Task: estimate the GGA-PBE result for trigonal Si6Sn5Ge in P31m (remark: doubtful: it includes the strain energy of another functional's geometry).
Answer: E_mix (ref. SiSn and SiGe, both P63mc) 8.914 meV atom⁻¹

Task: estimate the r²SCANh result for trigonal Si6SnGe5 in P31m (remark: doubtful: it includes the strain energy of another functional's geometry).
Answer: E_mix (ref. SiSn and SiGe, both P63mc) 14.69 meV atom⁻¹